InAg2Lu [#139] was studied in HSE06, where its formation energy equals -0.37 eV/atom.
Within PBEsol, Ca2SiSe4 [Ama2] is found to have a formation energy of -1.33 eV/atom.